| formula | symmetry | system | functional | remark | result |
|---|---|---|---|---|---|
| a Si vacancy with added 4 H near the interface of Si3N4 on Si(001) | - | 1.2 Å into the Si from interface 1 | HSE06 | one site in one model; includes a wider rearrangement of the stack; the carrier is trapped on other atoms nearby; not checked against measurements | E_bind (positive = bound) referenced to 4 H atoms in vacuum, EF = (E_VBM + E_CBM)/2 of Si 11.31 eV; Eb(4 H), free-atom reference, positive if bound, EF at EC(Si) 10.64 eV |
| gaseous PH3 | - | name: phosphine | binary-encounter-Bethe (BEB) theory on Hartree-Fock orbitals with an ωB97M-V threshold | this method missed its lab check | maximum total electron-impact ionization cross section 4.86 Å² |
| Al(111) with 25% of its top-layer atoms replaced by Pb | - | - | PBEsol | the added element's arrangement is assumed | E_vac − EF 3.85 eV |
| oxygen vacancy near the a-ZrO₂/a-SiO₂ interface | - | d = 4.1 Å from interface 2 into a-SiO₂, local coordination 2 × Si, EF = EV (a-ZrO₂), μ ref. O₂ molecule | HISS | one site in one model; not checked against measurements | E_form(q = +1) 4.16 eV; E_form(q = 0) 5.98 eV |
| fluorinated m-HfO₂(1̄11) slab with 18.3 F atoms per nm² of surface | - | surface Hf atom (bonded to 4 F and 4 O; 2.2 Å below the adsorbate-free surface's top heavy atom) beside intact adsorbed XeF2, θ = 0.76 nm⁻² | HSE06 ΔSCF on r2SCAN+rVV10 geometries | its lab check passed, but had no case like this; the surface is metastable, as it has a lower form; its calibration, in a metal, may not carry over; a bond of the surface opens; less sure for a transition metal in a compound | Hf 4f7/2 binding energy (referenced to the vacuum level of the adsorbate-free surface, calibrated to one measured line) 24.90 eV |
| hydroxylated β-Ga₂O₃(010) with 5.8 terminal and 5.8 bridging OH/nm² | - | reaction O-SnBr3* + H2O → O-SnBr2(OH)* + HBr (co-reactant's ligand exchange; following O-H* + SnBr4 → O-SnBr3* + HBr; the grafted Sn is bonded to one O and two OH of the surface), 1.37 nm² supercell | RPBE//r2SCAN+rVV10 | not checked against measurements | adsorption energy prior to reaction, negative for binding -0.15 eV; reaction energy ΔE, separated reactants → separated products 0.61 eV; overall reaction energy at the best site found, separated reactants to separated products 0.37 eV |
| rutile germanium dioxide | P4₂/mnm, No. 136 | substitutional chromium on the germanium site, most favourable atomic arrangement for each defect charge | r²SCAN | the supercell may bias an open shell's anisotropy; not checked against measurements | algebraically smallest eigenvalue of Pij, the elastic dipole tensor, in the -1 charge state with EF at the valence-band edge (positive if the crystal expands) 2.2 eV; middle principal elastic dipole moment at charge -1, Fermi level at VBM (sign convention: positive expands the crystal) 6.8 eV; most positive principal value of the elastic dipole tensor for charge state -1, Fermi level pinned at the VBM (positive for an expansive defect) 7.1 eV |
| indium phosphide | - | substitutional sodium on the indium site, charge -1, spin 1/2, about C3v symmetry, nucleus: P with 3 In at 2.50 to 2.51 Å and 1 Na at 2.66 Å, 4.55 Å from the atom with the most spin, mean of 3 alike | HSE06 | the isotropic part lacks core polarization | isotropic component of the phosphorus-31 hyperfine tensor 12.5 MHz; ³¹P anisotropic hyperfine coupling constant b (A∥ = a + 2b) 6.30 MHz |
| La₂Si₂O₇ with an amorphous structure | - | reaction Si-O + HBr → Si-Br + H-O of one molecule with one Si-O bond, one scissile bond (1.68 Å, chosen for a low TS), attacked Si center bound to 4 O, leaving-group O to 2 Si and 1 La at 115° and 122° to the scissile bond | rev-vdW-DF2 on r2SCAN+rVV10 geometries | the same calculation in r2SCAN+rVV10 missed its lab check on reaction energies; a learned potential made the glass; other bonds change too; the search is unsure in glasses with a metal; the molecule splits at another bond first | ΔrE relative to the infinitely separated molecule and glass, negative if exoergic 0.84 eV |
| a-InGaO (In:Ga = 2:1) | - | O atom (bonded to 2 In and 2 Ga; 3.15 Å from the defect) at an O vacancy holding one H (charge +1; as H on metal; the missing O was bonded to 4 In; nearest metals In at 2.1 Å, In at 2.1 Å, In at 2.4 Å, In at 2.5 Å and Ga at 3.4 Å) | r²SCAN | such values missed their lab check; a learned potential made the glass | ¹⁷O QCC (C_Q) 2.09 MHz; η (EFG) 0.71 |
| α-quartz SiO2 | P3221 | B on Si's site next to interstitial Li, charge -1, spin 1/2, about C1 symmetry, nucleus: O with 2 Si at 1.60 to 1.75 Å and 1 Li at 2.09 Å, 1.75 Å from the atom with the most spin | HSE06 | this charge is never the stable one | smallest-magnitude principal value of the ¹⁷O hyperfine tensor -188 MHz; ¹⁷O A-tensor eigenvalue of intermediate magnitude -190 MHz; ¹⁷O A-tensor eigenvalue of largest magnitude -232 MHz; core-polarization contribution to the ¹⁷O isotropic hyperfine coupling constant 7.97 MHz |
| hexagonal tantalum diboride | P6/mmm, No. 191 | oxygen hopping between interstitial positions, along [001], the slowest diffusion direction | PBEsol + harmonic transition-state theory on rescaled r2SCAN geometries and vibrations | not checked against measurements; the real crystal is probably full of vacancies, unlike this ideal one; a lower path may have been missed; most of the impurity would be trapped at vacancies, so a measured diffusivity would be lower | log10 diffusivity (m²/s, T = 100 °C) -20.5; log10 diffusivity (m²/s, T = 400 °C) -14.1; log10 diffusivity (m²/s, T = 800 °C) -11.1; Arrhenius activation energy Ea of diffusion at 400 °C 1.06 eV; log10 D0 (D0 in m²/s, T = 400 °C) -6.2 |